DFT results

At the RPBE//rev-vdW-DF2 level, the reaction TaCl5(g) + 3/2 Si3H8(g) → TaSi2(s) + 5/2 SiCl2(g) + 6 H2(g) (remark: this method missed its lab check, putting depositions too far uphill) shows a ΔE<sub>el</sub> for the reaction of 1.88 eV, a ΔG at 200 °C with each gas at 1 bar of -1.74 eV, a ΔG at 300 °C with each gas at 1 bar of -2.41 eV and a ΔG at 400 °C with each gas at 1 bar of -3.09 eV.